Calculated properties

* Al3Sc (space group Pm-3m), randomly placed interstitial H atoms, 2.9 per 100 lattice sites, begun on the site that a learned potential chose: GGA-PBEsol (remark: the interstitials may not be on their most stable site) ΔE per interstitial on starting from the DFT-chosen site rather than the original one -0.05 eV